{"compound": "Mg-Ni-Zn compound Mg2Ni3Zn", "space_group": "P6_3/mmc", "method": "r²SCAN", "elastic tensor component C11 [GPa]": 192, "elastic tensor component C12 [GPa]": 90.3, "elastic tensor component C13 [GPa]": 83.5, "elastic tensor component C33 [GPa]": 203, "elastic tensor component C44 [GPa]": 45.3}
{"compound": "babingtonite (Ca2Fe2Si5O15H)", "method": "r2SCAN+U", "elastic tensor component C11 [GPa]": 177, "elastic tensor component C12 [GPa]": 59.2, "elastic tensor component C13 [GPa]": 51.8, "elastic tensor component C22 [GPa]": 166, "elastic tensor component C23 [GPa]": 70.5, "elastic tensor component C33 [GPa]": 233}
{"compound": "Ti-Ta-Nb compound Ti5Ta2Nb2", "space_group": "P-1", "method": "r²SCAN", "elastic tensor component C24 [GPa]": 0.5, "elastic tensor component C25 [GPa]": 12.2, "elastic tensor component C26 [GPa]": -3.6, "elastic tensor component C34 [GPa]": 12.6, "elastic tensor component C35 [GPa]": -0.8, "elastic tensor component C36 [GPa]": -3.1}
{"compound": "Ba-Ag-Au compound Ba4Ag2Au", "space_group": "C2/m", "method": "r²SCAN", "elastic tensor component C46 [GPa]": 2.7}